DFT results

[r2SCAN on r2SCAN+rVV10 geometries] amorphous phase of SrTiO3, reaction Sr-O + HCl → Sr-Cl + H-O of one molecule with one Sr-O bond, single typical site, bond length 2.48 Å, first shell of target Sr: 6 O, of leaving O: 1 Ti and 3 Sr, angles to the bond at O: 99°, 110°, 149° (remark: the same calculation in r2SCAN+rVV10 missed its lab check on reaction energies; a learned potential made the glass; other bonds change too; the search is unsure in glasses with a metal; the molecule falls apart with no barrier; the attacked bond doesn't fully break): net reaction energy E_rxn (reference: molecule in vacuum and empty glass matrix, negative values favorable) = -0.01 eV
[HSE06] O2 as a molecular interstitial in an amorphous oxide with cation composition In:Zn = 2:1 (remark: a learned potential made the glass; not checked against measurements, and a related check on crystals missed): standard deviation across sites adjacent to voids of the effective correlation energy U = 0.42 eV
[HISS] o-hafnium dioxide (Pca21), Hf-site Si (Si_Hf), spin magnetic moments of 1 and 0 μB in charge states -1 and -2, respectively (remark: this method missed its lab check): trap level E_t − E_v (1-/2-) = 5.88 eV, trap depth E_c − E_t (1-/2-) = 1.09 eV
[r2SCAN on HSE06 geometries] sapphire (aluminium oxide), Al-site Ni (Ni_Al), charge 0, spin 1/2, about C1 symmetry, nucleus: Al with 6 O at 1.84 to 1.98 Å, 3.49 Å from the atom with the most spin: ²⁷Al quadrupolar coupling constant = 2.27 MHz, Voronoi atomic spin population ρ = 0.002 electrons
[HSE06] beta-Si3N4 (P63/m), Ge on Si's site next to Hf on Si's site, charge -1, spin 1/2, about C1 symmetry, nucleus: Si with 4 N at 1.72 to 1.74 Å, 4.61 Å from the atom with the most spin (remark: this charge is never the stable one): Voronoi atomic spin population ρ = 0.020 electrons, s-projected spin magnetization within the atom's PAW sphere = 0.007 electrons, l = 1 component of the spin population in the atom's PAW sphere = 0.010 electrons, d-orbital spin population in the atom's PAW sphere = 0.002 electrons
[RPBE on r2SCAN geometries] AuAl2 (purple gold) (Fm-3m), Ru diffusion by exchange with a vacancy, at an Al lattice site with a paired Al vacancy, rich limits bounded by the pure elements or by spontaneously forming vacancies, no competing compounds included (remark: the same calculation in r2SCAN missed its lab check; an upper bound; diffusion in real samples may be far faster): diffusion activation energy at the equilibrium vacancy concentration under Au-rich conditions = 1.53 eV, diffusion activation energy at the equilibrium vacancy concentration under Al-rich conditions = 2.16 eV
[B3LYP-D4/C-PCM] intermediate in the aqueous cleavage of the Si-Cl bond of Si(SiH3)3-Cl (a cluster model of silicon after a halogen's etch) by water, 4 further explicit waters, in pure water, associative path; at this point: adduct: length of the Si–Cl bond to the leaving group = 2.630 Å, new-bond length d(Si–O) = 1.864 Å, angle of the new bond relative to the bond to the leaving group = 178 degrees
[transition-state theory with Eckart tunneling on PBE0-D3(BJ)//ωB97X-D3(BJ)] the gas-phase protolysis SiH(N(CH3)2)3 + PH3 → CH3N(CH3)SiH(PH2)N(CH3)CH3 + HN(CH3)2 (remark: the same calculation in ωB97M-V missed its lab check on rates): log10 of the bimolecular rate constant in cm³/(molecule·s) at 100 °C (high-pressure limit) = -32.4, log10 of the bimolecular rate constant in cm³/(molecule·s) at 200 °C (high-pressure limit) = -28.5, log10 of the bimolecular rate constant in cm³/(molecule·s) at 300 °C (high-pressure limit) = -25.9, log10 of the bimolecular rate constant in cm³/(molecule·s) at 400 °C (high-pressure limit) = -24.0
[r2SCAN+rVV10] α-quartz SiO2(10-10) with 7.6 vicinal silanols per nm², etch step (*O)SiF3 + H2O(g) → *OH + SiF3(OH)(g) (H2O breaking the last Si-O back bond; once the site has reacted with 2 HF), 1.31 nm² cell (remark: charges from the smooth valence density): partial charge (Bader) on the reacting silicon at the transition state = 3.28 e, partial charge (Bader) on the reacting hydrogen at the transition state = 0.66 e
[PBEsol ΔSCF on r2SCAN geometries] MgO (magnesia), Al–vacancy complex (Al_Mg–V_Mg), charge -1, atom: O with 5 Mg at 1.98 to 2.05 Å, 2.2 Å from the defect (remark: such values missed their lab check): ΔE_B(O 1s) relative to the perfect crystal = -1.09 eV
[HSE06 (relaxed in HSE06)] substitutional F at the O site in a-InGaZnO with In:Ga:Zn = 3:2:1, O site, original bond lengths Ga–O 1.91 Å, In–O 2.17 and 2.21 Å, Zn–O 2.24 Å (remark: a learned potential made the glass; not checked against measurements; one site in one model; includes a lasting rearrangement of the glass): Fermi level, counted upwards from the conduction band minimum, at which the ion takes two electrons and parts into a neutral O vacancy and a distant ion (charge +1) = 0.79 eV
[r2SCAN+rVV10 on rev-vdW-DF2 geometries] bare anatase TiO2(101), ordered monolayer of the sulfonic acid C4H10O3S (R-SO3H → RSO3* + H*, R = butyl, H* on a surface anion), 2.58 molecules per nm², 1 per cell (remark: this kind of calculation missed its lab check; such changes were mostly too negative): WF shift vs. uncoated substrate (flat-band vacuum-level step) = -1.09 eV
[PBEsol] 4H-SiC(0001) passivated with one OH group per surface silicon, band of the O-H stretch of weakly hydrogen-bonded OH bonded to Si (3 modes per cell) at the reacting site after the step O-H* + HfCl4 → O-HfCl3* + HCl, 1.0 nm² per periodic cell (remark: an idealized termination; the product may have lower forms): harmonic band position averaged over modes with intensities as weights = 3530 cm-1
[PBE0-D3(BJ) on r2SCAN+rVV10 geometries] amorphous phase of Sc2O3, one N2 molecule, at one cell's bottleneck, in a ring of 5 Sc and 5 O atoms, centred 1.63 Å from the nearest atom of the undisturbed glass, closest contact N to O 2.22 Å (remark: not checked against measurements; a learned potential made the glass; bonds of the glass change; for the intact gas, which may also react with the glass; a lower path may be missing): bottleneck energy of the easiest permeation path through the glass, relative to the permeant in vacuum = 4.67 eV, diffusion barrier (highest point on the lowest-barrier path through the glass, relative to the lowest-energy site) = 2.82 eV
[r2SCAN] TiSi2 (Cmcm), free-standing 1.23 nm diameter [001] nanowire, 30 atoms per repeat, as Ti10Si20 (remark: not checked against measurements): energy per atom relative to the bulk crystal at 0 K = 0.550 eV/atom, energy relative to bulk, normalised to the nominal surface area (T = 0 K) = 1.91 J m⁻²
[r2SCAN ΔSCF on r2SCAN+rVV10 geometries] bare Pt(111), C atom (in C6H14NSi; bonded to H, N and 2 C; one of 2 alike) of reacted SiH3(NiPr2) (split into C6H14NSi (on Pt) and 3 × H (on Pt)), coverage 0.94 per nm² (remark: its lab check passed, but had no case like this; other products may be lower; a charge-transfer final state, so the main line may lie higher): C 1s binding energy (referenced to the Fermi level, calibrated to one measured line) = 285.63 eV
[RPBE on r2SCAN geometries] Ir (iridium) (Fm-3m), Rh diffusion by exchange with a vacancy, on the Ir sublattice, in a pair with one Ir vacancy (remark: not checked against measurements): migration barrier in all three dimensions = 2.44 eV, highest saddle-point energy for solute jumps, relative to the most stable solute–vacancy pair = 2.11 eV, E_b(solute–vacancy), with E_b > 0 for attraction = 0.01 eV
[PBEsol with a finer k-mesh on r2SCAN+rVV10 geometries] short-circuited TiC(001)/PbZr0.5Ti0.5O3(001)/TiC(001) heterostructure with PbZr0.5Ti0.5O3 in the tetragonal P4mm phase, 16 cation planes thick, ending in (Zr,Ti)O2 below and PbO above, ordered alloy, rock-salt TiC strained to fit the film, abrupt single-domain model, polarized toward the top interface (remark: the same calculation in HSE06 missed its lab check; the electrode is strained by up to 7.7%; carriers spilled into the film in r2SCAN+rVV10, so barriers and fields reflect a pinned band edge, not the interface): n-type SBH (polarization away from the interface) = 0.78 eV, φ_Bn at the interface where P points from the film into the electrode = -0.13 eV, Φ_p (P pointing away from the interface) = 1.63 eV, E_F − E_V at the interface that the polarisation points towards = 2.54 eV
[optB88-vdW//rev-vdW-DF2] BHOC(CF3)(CHC(CF3)(O))(ads) → BOC(CF3)(CHC(CF3)(O))(ads) + H(ads) on Rh(100) (remark: not checked against measurements): ΔE_rxn (species adsorbed separately) = -0.78 eV
[r2SCAN] GaP (gallium(III) phosphide) (F-43m), Li interstitial at the perfect screw (0°) dislocation, Burgers vector 1/2⟨110⟩, line along ⟨110⟩, core structure: glide set, reconstructed with a double period, one defect per 15.4 Å of line (remark: this method missed its lab check in Si): defect–dislocation binding energy at E_F = E_V + 0.16 eV, positive for attraction = 0.53 eV, defect–dislocation binding energy at E_F = E_V + 1.38 eV, positive for attraction = 1.76 eV
[HSE06] interstitial O near the interface of amorphous HfO2 on amorphous InGa3Zn2O8, 0.7 Å into the amorphous HfO2 from interface 1, bonded to 1 O at charge +2, bonded to 2 Hf + 2 Zn at charge -2 (remark: one site in one model; its depth differs with its charge; this method missed its lab check): A_iso(17O) of the atom with the highest spin population, q = +1 = -50.8 MHz
[r2SCAN] amorphous Ga-Zn oxide (Ga:Zn = 1:5), O atom (bonded to 1 Ga and 3 Zn; 2.95 Å from the defect) at interstitial H (charge -1; as H on metal; nearest metals Zn at 1.7 Å, Zn at 2.0 Å, Zn at 2.4 Å, Zn at 2.5 Å and Zn at 2.9 Å) (remark: such values missed their lab check; a learned potential made the glass; usually not the lowest form at this charge): oxygen-17 quadrupolar coupling C_Q = -2.86 MHz, EFG asymmetry parameter η = 0.46
[HSE06] wurtzite GaN (P63mc), B on Ga's site next to Fe on Ga's site, charge 0, spin 5/2, about C1 symmetry, nucleus: Ga with 4 N at 1.95 to 1.96 Å, 3.21 Å from the atom with the most spin: e²qQ/h for ⁶⁹Ga = 3.56 MHz, EFG asymmetry parameter η = 0.50, Voronoi atomic spin population ρ = 0.008 electrons, s-projected spin magnetization within the atom's PAW sphere = 0.002 electrons, l = 1 component of the spin population in the atom's PAW sphere = 0.004 electrons, d-orbital spin population in the atom's PAW sphere = 0.003 electrons
[BEEF-vdW on rescaled rev-vdW-DF2 geometries] inward diffusion of N at the stepped Mo(321) surface, the most weakly bound atom of an adsorbed layer of 5.4 N atoms/nm² (3 per cell), with the others left on the surface, from its most stable site on the surface to that up to 2.15 Å deep (remark: not checked against measurements; a whole plane shifted sideways, so it may depend on the slab's size; the highest saddle may be that of a move along the surface; the saddle leads to a state with another adatom moved): overall energy barrier without zero-point correction = 1.79 eV